First-principles data

Formula	Case	Method	Remark	Result
hydroxylated α-cristobalite SiO₂(101) with 4.9 single silanols per nm²	reaction O-Ni(acac)* + N2H4 → O-Ni(NHNH2)* + Hacac (co-reactant's ligand exchange; following O-H* + Ni(acac)2 → O-Ni(acac)* + Hacac; the grafted Ni is bonded to one O and one OH of the surface), 1.63 nm² supercell	transition-state theory on RPBE//r²SCAN+rVV10	r2SCAN+rVV10 missed its lab check on barriers; a spin crossing wasn't calculated; this method's largest rise lies between other states	log₁₀ of the first-order rate constant for reaction from the adsorbed state, in s⁻¹, at 300 °C 5.3; log₁₀ of the first-order rate constant for reaction from the adsorbed state, in s⁻¹, at 400 °C 6.5
a-Si₃N₄ surface model with 4.3 NH₂ sites and 4.3 NH sites per nm²	etch step (*N)2SiF2 + HF(g) + H2O(g) → (*N)SiF3 + *NH + H2O(g) (HF breaking the Si-N back bond, with H2O as the proton's relay; once the site has reacted with 1 HF), at the silicon atom that originally has 1.59 and 1.61 Å Si-F bonds and 1.73 and 1.75 Å Si-N bonds, losing the 1.73 Å bond, 1.16 nm² per cell	transition-state theory on RPBE//r²SCAN+rVV10	r2SCAN+rVV10 missed its lab check on barriers; a proton is already shared or passed in the adsorbed state; its edge-sharing tetrahedra may be unusually reactive; one patch of a glass that a learned potential made; one site of one small amorphous model; the surface is metastable, as it has a lower form	base-10 logarithm of the first-order rate constant in s⁻¹ for reaction of the adsorbed reactant at 25 °C -14.7; base-10 logarithm of the first-order rate constant in s⁻¹ for reaction of the adsorbed reactant at 250 °C -3.3; base-10 logarithm of the first-order rate constant in s⁻¹ for reaction of the adsorbed reactant at 600 °C 2.7